Computed values

1. non-crystalline InGaZnO$_4$, O atom (bonded to 2 In and 1 Ga; 3.65 Å from the defect) at an O vacancy holding two H (charge +2; as one H on metal and a hydroxyl; the missing O was bonded to 2 In and 1 Zn; nearest metals In at 2.0 Å, In at 2.3 Å, Zn at 2.7 Å, Ga at 3.4 Å and Ga at 3.6 Å): HSE06 on r²SCAN geometries (remark: such values missed their lab check; a learned potential made the glass; the structure isn't a minimum in HSE06) ¹⁷O quadrupolar coupling constant C_Q 6.66 MHz